{"formula": "InClBr2", "sg": "C2", "case": "isolated sheet, 3 layers", "xc": "HSEsol", "calculated bandgap energy [eV]": 4.1}